Relaxed structures from a DFT study of these cases:
- P on Si's site in CoSi (P213)
- P on Co's site in CoSi (P213)
- an added P atom in CoSi (P213)
- P on Si's site near Si on Co's site in CoSi (P213)

They can include metastable forms and reference structures, such as a clean host or a free molecule. Learned potentials proposed many of the starting structures, and made any amorphous part.

A periodic cell (Co108PSi108), relaxed in r2SCAN:
217
Lattice="13.1487 0 0 0 13.1487 0 0 0 13.1487" pbc="T T T"
Si 0.477 0.522 0.497
Si 1.634 3.28 0.495
Co 5.088 0.631 0.625
Co 9.398 0.653 0.628
Co 5.05 5.044 0.633
Co 9.411 5.023 0.636
Co 0.59 5.137 0.636
Co 5.032 9.403 0.643
Co 9.403 9.403 0.646
Si 5.93 2.905 0.674
Si 10.291 2.881 0.67
Si 1.512 7.281 0.688
Si 5.904 7.262 0.686
Si 10.272 7.263 0.688
Co 0.625 9.398 0.655
Si 1.556 11.487 0.721
Si 5.927 11.614 0.682
Si 10.25 11.64 0.68
Si 7.281 0.685 1.518
Co 8.138 2.838 1.548
Co 12.522 2.8 1.544
Co 3.815 2.914 1.506
Si 2.913 5.12 1.547
Si 7.273 5.074 1.506
Si 11.623 5.082 1.506
Si 2.896 9.418 1.516
Si 7.267 9.443 1.512
Si 11.638 9.458 1.521
Co 12.521 11.705 1.503
Si 11.476 0.724 1.581
Co 3.755 7.227 1.552
Co 8.133 7.216 1.553
Co 12.495 7.234 1.563
Co 3.781 11.571 1.553
Co 8.125 11.592 1.556
P 3.338 0.509 1.743
Co 1.734 1.629 1.668
Co 10.314 3.747 2.827
Co 5.947 3.753 2.841
Co 1.549 8.138 2.841
Co 5.942 8.121 2.837
Co 10.316 8.127 2.838
Co 1.552 12.488 2.826
Co 5.952 12.501 2.842
Si 9.409 1.509 2.9
Si 5.145 1.563 2.941
Co 1.516 3.794 2.89
Si 0.676 5.923 2.897
Si 5.081 5.899 2.885
Si 9.447 5.892 2.878
Si 0.668 10.287 2.886
Si 5.088 10.254 2.891
Si 9.446 10.262 2.883
Co 10.286 12.482 2.864
Si 0.5 1.624 3.279
Si 3.699 3.697 3.699
Si 8.087 3.707 3.705
Si 12.416 3.752 3.713
Co 7.219 5.932 3.748
Co 11.586 5.948 3.747
Si 3.705 8.079 3.707
Si 8.085 8.076 3.703
Si 12.458 8.09 3.706
Co 11.603 10.325 3.733
Si 8.078 12.448 3.716
Si 12.465 12.458 3.714
Co 2.936 1.477 3.8
Co 11.518 1.543 3.794
Co 7.238 1.55 3.765
Co 2.836 5.941 3.752
Co 2.835 10.308 3.751
Co 7.219 10.308 3.753
Si 3.738 12.386 3.797
Co 9.396 0.629 5.044
Co 0.638 5.038 5.036
Co 5.026 5.021 5.024
Co 9.405 5.029 5.028
Co 0.636 9.405 5.028
Co 5.028 9.4 5.033
Co 9.408 9.402 5.027
Co 0.643 0.587 5.139
Co 5.052 0.627 5.057
Si 1.557 2.901 5.111
Si 5.908 2.886 5.089
Si 10.254 2.892 5.09
Si 1.507 7.267 5.074
Si 5.895 7.257 5.073
Si 10.269 7.262 5.075
Si 1.506 11.613 5.089
Si 5.908 11.626 5.095
Si 10.269 11.63 5.084
Si 2.904 0.665 5.937
Si 7.267 0.681 5.913
Si 11.618 0.673 5.929
Co 3.757 2.829 5.938
Co 8.125 2.835 5.946
Co 12.512 2.823 5.933
Si 2.887 5.076 5.897
Si 7.262 5.071 5.895
Si 11.639 5.076 5.896
Co 3.748 7.215 5.935
Co 8.126 7.213 5.938
Co 12.507 7.219 5.935
Si 2.879 9.438 5.898
Si 7.265 9.442 5.897
Si 11.638 9.447 5.89
Co 8.126 11.589 5.949
Co 12.501 11.585 5.946
Co 3.751 11.572 5.968
Co 1.555 3.75 7.219
Co 5.937 3.744 7.222
Co 10.315 3.747 7.217
Co 1.553 8.127 7.218
Co 5.938 8.121 7.218
Co 10.316 8.124 7.215
Co 1.564 12.488 7.239
Co 5.94 12.501 7.23
Co 10.306 12.498 7.227
Si 0.69 1.507 7.281
Si 5.079 1.504 7.277
Si 9.447 1.506 7.27
Si 0.687 5.899 7.256
Si 5.075 5.891 7.26
Si 9.449 5.891 7.263
Si 0.688 10.266 7.267
Si 5.078 10.26 7.273
Si 9.448 10.261 7.262
Co 2.845 1.544 8.138
Co 7.221 1.55 8.137
Co 11.596 1.552 8.127
Si 3.709 3.701 8.078
Si 8.082 3.7 8.087
Si 12.458 3.706 8.067
Co 2.838 5.94 8.118
Co 7.218 5.934 8.126
Co 11.596 5.939 8.121
Si 3.704 8.08 8.081
Si 8.082 8.076 8.082
Si 12.463 8.081 8.076
Co 2.837 10.31 8.134
Co 7.217 10.31 8.132
Co 11.594 10.309 8.122
Si 3.708 12.452 8.099
Si 8.079 12.458 8.091
Si 12.461 12.455 8.076
Co 0.655 0.623 9.398
Co 5.029 0.631 9.413
Co 9.406 0.641 9.408
Si 1.512 2.897 9.402
Si 5.897 2.875 9.448
Si 10.267 2.877 9.446
Co 0.633 5.037 9.388
Co 5.034 5.026 9.402
Co 9.408 5.021 9.408
Si 1.51 7.263 9.444
Si 5.896 7.259 9.45
Si 10.267 7.255 9.446
Co 0.644 9.4 9.407
Co 5.027 9.402 9.411
Co 9.403 9.399 9.406
Si 10.256 11.631 9.436
Si 1.519 11.634 9.462
Si 5.891 11.633 9.457
Si 2.895 5.089 10.248
Si 2.884 0.668 10.285
Si 7.265 0.684 10.277
Si 11.644 0.677 10.253
Co 3.753 2.832 10.304
Co 8.131 2.832 10.32
Co 12.488 2.858 10.283
Si 7.267 5.072 10.268
Si 11.636 5.077 10.264
Co 3.751 7.215 10.315
Co 8.129 7.211 10.317
Co 12.502 7.221 10.305
Si 2.881 9.441 10.268
Si 7.26 9.442 10.269
Si 11.634 9.429 10.256
Co 3.732 11.596 10.327
Co 8.12 11.59 10.318
Co 12.513 11.564 10.278
Si 0.732 1.578 11.477
Co 1.547 3.794 11.512
Si 5.078 1.506 11.626
Si 9.459 1.516 11.642
Co 5.954 3.746 11.584
Co 10.33 3.726 11.603
Si 0.678 5.926 11.614
Si 5.084 5.898 11.635
Si 9.452 5.884 11.638
Co 1.555 8.124 11.595
Co 5.941 8.123 11.598
Co 10.313 8.117 11.594
Si 0.678 10.248 11.643
Si 5.078 10.264 11.639
Si 9.432 10.252 11.637
Co 5.938 12.502 11.598
Co 10.277 12.511 11.569
Co 1.499 12.527 11.708
Si 12.339 12.333 12.341
Si 3.759 3.723 12.405
Si 3.703 12.463 12.442
Co 11.707 1.502 12.527
Co 2.825 1.557 12.48
Co 7.222 1.554 12.509
Si 8.094 3.701 12.459
Si 12.465 3.71 12.458
Co 2.83 5.935 12.507
Co 7.224 5.935 12.506
Co 11.589 5.94 12.5
Si 3.709 8.072 12.459
Si 8.086 8.074 12.464
Si 12.459 8.071 12.461
Co 2.857 10.29 12.494
Co 7.221 10.303 12.504
Co 11.565 10.273 12.515
Si 8.074 12.457 12.462

A periodic cell (Co107PSi108), relaxed in r2SCAN:
216
Lattice="13.1487 0 0 0 13.1487 0 0 0 13.1487" pbc="T T T"
Si 0.649 0.649 0.649
Co 5.045 0.643 0.619
Co 9.395 0.648 0.627
Co 0.619 5.045 0.643
Co 5.028 5.027 0.641
Co 9.415 5.013 0.634
Co 0.627 9.395 0.648
Co 5.028 9.401 0.637
Co 9.405 9.405 0.642
Si 5.904 2.888 0.683
Si 10.286 2.862 0.657
Si 1.588 3.038 0.689
Si 1.511 7.259 0.687
Si 5.899 7.257 0.685
Si 10.274 7.257 0.684
Si 1.574 11.488 0.7
Si 5.894 11.633 0.682
Si 10.218 11.629 0.698
Si 7.259 0.687 1.511
Co 12.606 2.702 1.518
Co 8.135 2.831 1.55
Co 3.757 2.856 1.545
Si 2.891 5.096 1.527
Si 7.268 5.069 1.506
Si 11.638 5.072 1.5
Co 12.508 7.217 1.55
Si 2.898 9.427 1.511
Si 7.258 9.444 1.508
Si 11.64 9.458 1.511
Co 12.541 11.733 1.455
Si 3.038 0.689 1.588
Si 11.488 0.7 1.574
Co 3.751 7.218 1.552
Co 8.133 7.213 1.551
Co 3.752 11.592 1.554
Co 8.106 11.595 1.558
Co 1.518 12.606 2.702
Co 5.94 3.747 2.834
Co 10.342 3.729 2.804
Co 1.55 8.135 2.831
Co 5.935 8.125 2.833
Co 10.319 8.126 2.83
Co 5.929 12.512 2.83
Si 5.096 1.527 2.891
Si 9.427 1.511 2.898
Co 1.545 3.757 2.856
Si 0.683 5.904 2.888
Si 5.076 5.894 2.882
Si 9.453 5.882 2.872
Si 0.657 10.286 2.862
Si 5.07 10.269 2.879
Si 9.437 10.261 2.881
Co 10.281 12.481 2.854
Si 0.689 1.588 3.038
Si 3.707 3.707 3.707
Si 8.083 3.702 3.697
Si 12.456 3.712 3.7
Co 2.834 5.94 3.747
Co 7.219 5.933 3.743
Co 11.596 5.933 3.735
Si 3.697 8.083 3.702
Si 8.081 8.077 3.699
Si 12.461 8.082 3.696
Co 2.804 10.342 3.729
Co 7.208 10.312 3.748
Co 11.608 10.332 3.715
Si 3.7 12.456 3.712
Si 8.063 12.457 3.712
Si 12.453 12.473 3.693
Co 2.856 1.545 3.757
Co 7.218 1.552 3.751
Co 11.592 1.554 3.752
Co 0.643 0.619 5.045
Co 5.027 0.641 5.028
Co 9.401 0.637 5.028
Co 0.641 5.028 5.027
Co 5.026 5.026 5.026
Co 9.408 5.02 5.017
Co 0.634 9.415 5.013
Co 5.017 9.408 5.02
Co 9.407 9.404 5.023
Si 1.527 2.891 5.096
Si 5.894 2.882 5.076
Si 10.269 2.879 5.07
Si 1.506 7.268 5.069
Si 5.892 7.261 5.07
Si 10.271 7.258 5.066
Si 1.5 11.638 5.072
Si 5.887 11.64 5.074
Si 10.263 11.632 5.075
Si 2.888 0.683 5.904
Si 7.257 0.685 5.899
Si 11.633 0.682 5.894
Co 3.747 2.834 5.94
Co 8.125 2.833 5.935
Co 12.512 2.83 5.929
Si 2.882 5.076 5.894
Si 7.261 5.07 5.892
Si 11.64 5.074 5.887
Co 3.743 7.219 5.933
Co 8.127 7.214 5.935
Co 12.508 7.219 5.929
Si 7.259 9.448 5.891
Si 2.872 9.453 5.882
Si 11.638 9.452 5.881
Co 3.735 11.596 5.933
Co 8.119 11.595 5.941
Co 12.502 11.594 5.926
Co 5.933 3.743 7.219
Co 10.312 3.748 7.208
Co 1.552 3.751 7.218
Co 1.551 8.133 7.213
Co 5.935 8.127 7.214
Co 10.317 8.13 7.211
Co 1.55 12.508 7.217
Co 5.929 12.508 7.219
Co 10.312 12.507 7.216
Si 0.687 1.511 7.259
Si 5.069 1.506 7.268
Si 9.444 1.508 7.258
Si 0.685 5.899 7.257
Si 5.07 5.892 7.261
Si 9.448 5.891 7.259
Si 0.684 10.274 7.257
Si 5.066 10.271 7.258
Si 9.447 10.269 7.259
Co 2.831 1.55 8.135
Co 7.213 1.551 8.133
Co 11.595 1.558 8.106
Si 3.702 3.697 8.083
Si 8.077 3.699 8.081
Si 12.457 3.712 8.063
Co 2.833 5.935 8.125
Co 7.214 5.935 8.127
Co 11.595 5.941 8.119
Si 3.699 8.081 8.077
Si 8.081 8.081 8.081
Si 12.462 8.084 8.074
Co 2.83 10.319 8.126
Co 7.211 10.317 8.13
Co 11.6 10.324 8.127
Si 3.696 12.461 8.082
Si 8.074 12.462 8.084
Si 12.46 12.462 8.068
Co 0.648 0.627 9.395
Co 5.013 0.634 9.415
Co 9.405 0.642 9.405
Si 1.511 2.898 9.427
Si 10.261 2.881 9.437
Co 0.637 5.028 9.401
Co 5.02 5.017 9.408
Co 9.404 5.023 9.407
Si 1.508 7.258 9.444
Si 5.891 7.259 9.448
Si 10.269 7.259 9.447
Co 0.642 9.405 9.405
Co 5.023 9.407 9.404
Co 9.407 9.407 9.407
Si 10.26 11.639 9.441
Si 5.882 2.872 9.453
Si 1.511 11.64 9.458
Si 5.881 11.638 9.452
Si 11.629 0.698 10.218
Si 2.862 0.657 10.286
Si 7.257 0.684 10.274
Co 3.729 2.804 10.342
Co 8.126 2.83 10.319
Co 12.481 2.854 10.281
Si 2.879 5.07 10.269
Si 7.258 5.066 10.271
Si 11.632 5.075 10.263
Co 3.748 7.208 10.312
Co 8.13 7.211 10.317
Co 12.507 7.216 10.312
Si 2.881 9.437 10.261
Si 7.259 9.447 10.269
Si 11.639 9.441 10.26
Co 3.715 11.608 10.332
Co 8.127 11.6 10.324
Co 12.518 11.594 10.34
Si 0.7 1.574 11.488
Si 5.072 1.5 11.638
Si 9.458 1.511 11.64
Co 5.933 3.735 11.596
Co 10.332 3.715 11.608
Co 1.554 3.752 11.592
Si 0.682 5.894 11.633
Si 5.074 5.887 11.64
Si 9.452 5.881 11.638
Co 1.558 8.106 11.595
Co 5.941 8.119 11.595
Co 10.324 8.127 11.6
Si 0.698 10.218 11.629
Si 5.075 10.263 11.632
Si 9.441 10.26 11.639
Co 5.926 12.502 11.594
Co 10.34 12.518 11.594
Co 1.455 12.541 11.733
P 12.392 12.392 12.392
Co 7.217 1.55 12.508
Co 11.733 1.455 12.541
Si 3.712 3.7 12.456
Si 8.082 3.696 12.461
Si 12.473 3.693 12.453
Co 2.83 5.929 12.512
Co 7.219 5.929 12.508
Co 11.594 5.926 12.502
Si 3.712 8.063 12.457
Si 8.084 8.074 12.462
Si 12.462 8.068 12.46
Co 2.854 10.281 12.481
Co 7.216 10.312 12.507
Co 11.594 10.34 12.518
Si 3.693 12.453 12.473
Si 8.068 12.46 12.462
Co 2.702 1.518 12.606

A periodic cell (Co107PSi108), relaxed in r2SCAN:
216
Lattice="13.1487 0 0 0 13.1487 0 0 0 13.1487" pbc="T T T"
Co 5.017 0.642 0.638
Co 9.395 0.652 0.625
Co 5.018 5.022 0.646
Co 9.409 5.019 0.636
Co 0.613 5.062 0.642
Co 0.622 9.394 0.648
Co 5.023 9.41 0.641
Co 9.403 9.406 0.64
Si 0.67 0.669 0.671
Si 5.902 2.892 0.686
Si 10.278 2.873 0.664
Si 1.566 3.066 0.679
Si 1.509 7.267 0.685
Si 5.894 7.262 0.685
Si 10.271 7.26 0.684
Si 1.528 11.487 0.665
Si 5.898 11.633 0.683
Si 10.25 11.639 0.677
Si 7.269 0.685 1.514
Si 11.497 0.688 1.543
Co 12.603 2.71 1.522
Co 3.744 2.827 1.547
Si 2.885 5.103 1.529
Si 7.264 5.072 1.508
Si 11.633 5.078 1.501
Co 3.748 7.224 1.55
Si 2.893 9.442 1.511
Si 7.26 9.448 1.507
Si 11.635 9.457 1.512
Co 3.743 11.629 1.548
Co 12.538 11.698 1.515
P 3.081 0.698 1.594
Co 8.131 2.834 1.551
Co 8.129 7.215 1.551
Co 12.506 7.221 1.553
Co 8.118 11.598 1.551
Co 1.551 12.657 2.639
Co 5.94 3.746 2.836
Co 10.339 3.734 2.807
Co 1.553 8.138 2.832
Co 5.934 8.129 2.831
Co 10.318 8.126 2.832
Co 5.939 12.514 2.831
Si 5.126 1.536 2.911
Si 9.434 1.511 2.893
Co 1.544 3.758 2.856
Si 0.68 5.908 2.89
Si 5.074 5.897 2.882
Si 9.451 5.886 2.874
Si 0.666 10.284 2.866
Si 5.069 10.276 2.872
Si 9.443 10.264 2.877
Co 10.287 12.487 2.851
Si 0.663 1.601 3.053
Co 2.87 1.526 3.717
Si 3.705 3.706 3.706
Si 8.086 3.705 3.699
Si 12.45 3.716 3.703
Co 2.834 5.94 3.745
Co 7.217 5.934 3.744
Co 11.595 5.935 3.738
Si 3.698 8.085 3.7
Si 8.081 8.079 3.698
Si 12.46 8.085 3.698
Co 7.21 10.315 3.745
Co 11.607 10.331 3.723
Co 2.805 10.353 3.724
Si 3.719 12.444 3.733
Si 8.075 12.456 3.71
Si 12.455 12.477 3.699
Co 7.233 1.553 3.756
Co 11.588 1.552 3.751
Co 0.65 0.618 5.045
Co 5.033 0.643 5.03
Co 9.406 0.638 5.03
Co 0.642 5.026 5.026
Co 5.025 5.024 5.025
Co 9.409 5.022 5.019
Co 0.639 9.417 5.013
Co 5.017 9.41 5.016
Co 9.408 9.405 5.021
Si 1.534 2.887 5.092
Si 5.901 2.884 5.081
Si 10.271 2.88 5.073
Si 1.507 7.267 5.068
Si 5.891 7.263 5.068
Si 10.271 7.259 5.067
Si 1.504 11.639 5.075
Si 5.894 11.639 5.077
Si 10.267 11.634 5.075
Si 2.888 0.683 5.896
Si 7.266 0.685 5.903
Si 11.636 0.683 5.899
Co 3.744 2.829 5.931
Co 8.128 2.835 5.938
Co 12.516 2.827 5.931
Si 2.881 5.076 5.893
Si 7.262 5.071 5.893
Si 11.642 5.073 5.889
Co 3.744 7.218 5.931
Co 8.126 7.214 5.933
Co 12.51 7.218 5.928
Si 7.26 9.448 5.889
Si 2.874 9.452 5.881
Si 11.641 9.452 5.882
Co 3.739 11.594 5.936
Co 8.123 11.596 5.94
Co 12.508 11.598 5.926
Co 1.554 3.748 7.217
Co 5.932 3.743 7.22
Co 10.315 3.746 7.211
Co 1.551 8.131 7.211
Co 5.934 8.126 7.213
Co 10.317 8.127 7.21
Co 1.554 12.511 7.216
Co 5.932 12.51 7.218
Co 10.314 12.506 7.216
Si 0.687 1.51 7.264
Si 5.071 1.508 7.267
Si 9.449 1.507 7.262
Si 0.685 5.896 7.258
Si 5.069 5.892 7.261
Si 9.449 5.89 7.26
Si 0.685 10.274 7.257
Si 5.069 10.269 7.257
Si 9.448 10.268 7.258
Co 2.835 1.551 8.132
Co 7.214 1.551 8.134
Co 11.599 1.552 8.12
Si 3.702 3.696 8.081
Si 8.078 3.699 8.083
Si 12.459 3.707 8.068
Co 2.833 5.934 8.125
Co 7.213 5.933 8.128
Co 11.596 5.939 8.12
Si 3.698 8.08 8.076
Si 8.08 8.079 8.079
Si 12.462 8.083 8.074
Co 2.832 10.317 8.121
Co 7.212 10.315 8.126
Co 11.597 10.318 8.12
Si 3.7 12.461 8.079
Si 8.078 12.462 8.084
Si 12.461 12.46 8.072
Co 0.653 0.626 9.398
Co 5.017 0.636 9.415
Co 9.405 0.641 9.406
Si 1.509 2.891 9.431
Si 10.263 2.877 9.443
Co 0.638 5.026 9.402
Co 5.018 5.015 9.409
Co 9.402 5.021 9.407
Si 1.506 7.259 9.445
Si 5.889 7.257 9.449
Si 10.267 7.258 9.445
Co 0.641 9.404 9.402
Co 5.023 9.404 9.402
Co 9.405 9.405 9.404
Si 5.887 11.638 9.448
Si 10.264 11.637 9.443
Si 5.882 2.872 9.454
Si 1.512 11.636 9.453
Si 2.87 0.66 10.276
Si 7.259 0.683 10.275
Si 11.639 0.678 10.252
Co 3.727 2.799 10.35
Co 8.122 2.83 10.322
Co 12.487 2.852 10.287
Si 2.876 5.068 10.269
Si 7.255 5.065 10.272
Si 11.632 5.074 10.263
Co 3.745 7.207 10.313
Co 8.125 7.21 10.316
Co 12.505 7.215 10.31
Si 2.877 9.437 10.258
Si 7.259 9.444 10.267
Si 11.636 9.443 10.261
Co 3.727 11.597 10.315
Co 8.121 11.595 10.318
Co 12.52 11.586 10.307
Si 0.687 1.545 11.505
Si 5.074 1.499 11.639
Si 9.455 1.513 11.639
Co 1.551 3.746 11.593
Co 5.928 3.735 11.599
Co 10.325 3.725 11.604
Si 0.681 5.899 11.63
Si 5.069 5.886 11.642
Si 9.448 5.884 11.639
Co 1.552 8.118 11.594
Co 5.937 8.118 11.596
Co 10.316 8.122 11.594
Si 0.676 10.247 11.633
Si 5.076 10.259 11.629
Si 9.442 10.263 11.637
Co 5.926 12.504 11.597
Co 10.305 12.518 11.585
Co 1.516 12.542 11.7
Si 3.712 12.429 12.444
Si 12.41 12.413 12.411
Co 7.208 1.548 12.518
Co 11.697 1.511 12.539
Si 3.706 3.699 12.458
Si 8.079 3.698 12.462
Si 12.469 3.706 12.45
Co 2.826 5.93 12.512
Co 7.213 5.929 12.51
Co 11.592 5.93 12.502
Si 3.707 8.068 12.457
Si 8.081 8.075 12.462
Si 12.456 8.072 12.457
Co 2.853 10.283 12.482
Co 7.212 10.312 12.505
Co 11.584 10.308 12.518
Si 8.073 12.458 12.459
Co 2.698 1.506 12.666

A periodic cell (Co107PSi108), relaxed in r2SCAN:
216
Lattice="13.1487 0 0 0 13.1487 0 0 0 13.1487" pbc="T T T"
Co 5.041 0.649 0.61
Si 0.655 0.679 0.649
Co 9.404 0.655 0.622
Co 5.024 5.026 0.64
Co 9.415 5.013 0.635
Co 0.622 5.056 0.648
Co 0.624 9.399 0.65
Co 5.023 9.405 0.637
Co 9.4 9.402 0.642
Si 5.904 2.889 0.681
Si 10.291 2.861 0.658
Si 1.591 3.056 0.714
Si 1.509 7.267 0.686
Si 5.895 7.26 0.685
Si 10.27 7.259 0.686
Si 1.535 11.51 0.686
Si 5.893 11.637 0.68
Si 10.247 11.634 0.68
Si 7.265 0.685 1.507
Si 11.501 0.684 1.547
Co 12.606 2.706 1.522
Co 8.137 2.831 1.549
Co 3.755 2.856 1.543
Si 2.891 5.103 1.532
Si 7.267 5.069 1.506
Si 11.637 5.078 1.506
Si 2.889 9.437 1.508
Si 7.257 9.448 1.506
Si 11.635 9.453 1.517
Co 3.743 11.598 1.545
Co 12.529 11.684 1.521
Si 3.034 0.69 1.579
Co 3.748 7.223 1.55
Co 8.129 7.213 1.552
Co 12.508 7.219 1.555
Co 8.116 11.597 1.551
Co 1.521 12.61 2.706
Co 5.94 3.747 2.832
Co 10.344 3.73 2.805
Co 1.55 8.137 2.834
Co 5.934 8.128 2.832
Co 10.317 8.123 2.833
Co 5.931 12.514 2.824
Si 5.097 1.527 2.887
Si 9.433 1.51 2.892
Co 1.545 3.761 2.867
Si 0.682 5.908 2.894
Si 5.076 5.897 2.881
Si 9.452 5.882 2.874
Si 0.665 10.282 2.875
Si 5.067 10.273 2.875
Si 9.44 10.263 2.878
Co 10.284 12.486 2.851
Si 0.685 1.586 3.044
Co 7.221 1.552 3.746
Si 3.71 3.708 3.707
Si 8.085 3.701 3.696
Si 12.455 3.711 3.705
Co 2.835 5.943 3.748
Co 7.218 5.933 3.743
Co 11.596 5.933 3.74
Si 3.698 8.086 3.701
Si 8.08 8.078 3.698
Si 12.459 8.083 3.702
Co 2.807 10.344 3.732
Co 7.208 10.315 3.744
Co 11.601 10.327 3.73
Si 3.699 12.458 3.707
Si 8.068 12.458 3.706
Si 12.45 12.474 3.706
Co 2.856 1.547 3.754
Co 11.593 1.552 3.75
Co 5.028 0.641 5.023
Co 9.404 0.638 5.027
Co 0.64 5.028 5.03
Co 5.027 5.027 5.026
Co 9.409 5.018 5.019
Co 0.637 9.414 5.02
Co 5.018 9.409 5.018
Co 9.405 9.403 5.023
Co 0.645 0.621 5.053
Si 1.528 2.89 5.099
Si 5.897 2.882 5.073
Si 10.271 2.878 5.071
Si 1.507 7.268 5.072
Si 5.892 7.263 5.069
Si 10.27 7.257 5.068
Si 1.502 11.64 5.076
Si 5.888 11.641 5.069
Si 10.264 11.634 5.076
Si 2.889 0.683 5.902
Si 7.261 0.685 5.894
Si 11.634 0.682 5.898
Co 3.749 2.834 5.938
Co 8.128 2.833 5.934
Co 12.512 2.827 5.935
Si 2.883 5.078 5.894
Si 7.263 5.07 5.891
Si 11.641 5.072 5.891
Co 3.744 7.22 5.934
Co 8.126 7.213 5.934
Co 12.508 7.217 5.932
Si 7.258 9.448 5.889
Si 2.874 9.453 5.884
Si 11.639 9.451 5.886
Co 3.737 11.597 5.931
Co 8.12 11.595 5.938
Co 12.506 11.597 5.932
Co 5.936 3.745 7.217
Co 10.316 3.744 7.212
Co 1.553 3.753 7.217
Co 1.551 8.132 7.215
Co 5.933 8.127 7.214
Co 10.316 8.126 7.212
Co 1.549 12.515 7.227
Co 5.932 12.507 7.214
Co 10.314 12.507 7.216
Si 0.685 1.51 7.27
Si 5.076 1.507 7.26
Si 9.448 1.507 7.259
Si 0.685 5.899 7.261
Si 5.07 5.893 7.262
Si 9.449 5.889 7.26
Si 0.684 10.274 7.261
Si 5.067 10.271 7.256
Si 9.446 10.267 7.258
Co 2.838 1.551 8.13
Co 7.216 1.552 8.129
Co 11.6 1.551 8.122
Si 3.707 3.701 8.077
Si 8.08 3.698 8.081
Si 12.458 3.705 8.073
Co 2.832 5.935 8.128
Co 7.214 5.933 8.128
Co 11.596 5.936 8.123
Si 3.698 8.081 8.079
Si 8.079 8.078 8.079
Si 12.461 8.082 8.077
Co 2.831 10.322 8.125
Co 7.211 10.315 8.126
Co 11.596 10.318 8.123
Si 3.704 12.46 8.076
Si 8.076 12.46 8.081
Si 12.465 12.462 8.079
Co 0.661 0.645 9.431
Co 5.03 0.636 9.405
Co 9.401 0.64 9.402
Si 1.527 2.908 9.41
Si 5.889 2.876 9.449
Si 10.268 2.876 9.445
Co 0.639 5.025 9.405
Co 5.019 5.017 9.409
Co 9.406 5.019 9.408
Si 1.507 7.261 9.448
Si 5.889 7.259 9.449
Si 10.267 7.256 9.447
Co 0.64 9.404 9.405
Co 5.019 9.407 9.404
Co 9.403 9.403 9.405
Si 5.886 11.637 9.45
Si 10.258 11.633 9.442
Si 1.511 11.64 9.456
Si 11.615 0.659 10.233
Si 2.902 0.656 10.26
Si 7.262 0.684 10.274
Co 3.735 2.807 10.339
Co 8.128 2.831 10.321
Co 12.506 2.832 10.305
Si 2.876 5.067 10.275
Si 7.258 5.066 10.271
Si 11.635 5.07 10.265
Co 3.744 7.209 10.316
Co 8.125 7.21 10.316
Co 12.507 7.212 10.313
Si 2.876 9.443 10.264
Si 7.256 9.445 10.268
Si 11.635 9.438 10.262
Co 3.724 11.606 10.326
Co 8.121 11.595 10.319
Co 12.516 11.583 10.304
P 0.694 1.547 11.474
Si 5.081 1.505 11.632
Si 9.464 1.515 11.64
Co 1.538 3.72 11.589
Co 5.933 3.736 11.596
Co 10.331 3.719 11.608
Si 0.683 5.893 11.632
Si 5.07 5.888 11.641
Si 9.449 5.882 11.639
Co 1.551 8.118 11.598
Co 5.935 8.121 11.596
Co 10.314 8.118 11.595
Si 0.674 10.247 11.636
Si 5.07 10.265 11.634
Si 9.437 10.258 11.638
Co 5.926 12.506 11.594
Co 10.306 12.518 11.588
Co 1.487 12.569 11.694
Si 12.402 12.378 12.424
Co 11.773 1.491 12.52
Co 7.22 1.551 12.509
Si 3.706 3.7 12.454
Si 8.082 3.698 12.462
Si 12.459 3.731 12.467
Co 2.823 5.926 12.509
Co 7.215 5.929 12.509
Co 11.592 5.932 12.505
Si 3.703 8.069 12.458
Si 8.079 8.074 12.462
Si 12.458 8.071 12.46
Co 2.841 10.295 12.483
Co 7.211 10.312 12.506
Co 11.577 10.293 12.519
Si 3.693 12.457 12.469
Si 8.072 12.459 12.461
Co 2.651 1.534 12.588
